First-principles data

crystal & space group & theory & theoretical band gap [eV] \\
\hline
Hg2Cd2S3Te & R3m & HSE06 & 0.0 \\